DFT results

LiBa2Rh in R3m; DFT (r2SCAN); phonon-limited resistivity at 300 K along the best direction in r2SCAN, with any correction for spin-orbit coupling 40.71 μΩ cm
rock-salt YAs in Fm-3m; DFT (r2SCAN); phonon-limited resistivity at 300 K along the best direction in r2SCAN, with any correction for spin-orbit coupling 38.22 μΩ cm
Ti4MoC5 in R-3m; DFT (r2SCAN); phonon-limited resistivity at 300 K along the best direction in r2SCAN, with any correction for spin-orbit coupling 36.48 μΩ cm
ScAlGe in Cmcm; DFT (r2SCAN); phonon-limited resistivity at 300 K along the best direction in r2SCAN, with any correction for spin-orbit coupling 16.06 μΩ cm